First-principles data

Crystal  System  Functional  Remark  O K-edge XANES onset energy at σ = 0.25 Mb [eV]  Centroid energy of the O K-edge absorption spectrum between 528 and 548 eV [eV]  E<sub>peak</sub> (O K-edge XAS, peak 1 of 2) [eV]  Energy of the 2nd of 2 peaks in the O K-edge XANES [eV]
non-crystalline InGaZnO<sub>4</sub>  O atom (neighbours Ga at 1.89 Å (which has 5 O), Zn at 2.11 Å (4 O), In at 2.18 Å (6 O), In at 2.20 Å (6 O)), defect-free, quenched sample 4, 1 eV broadening, energy scale calibrated to ZnO's measured peak  LAK with a full core hole on r2SCAN geometries  such values missed their lab check; a learned potential made the glass  531.83  538.70  534.0  539.1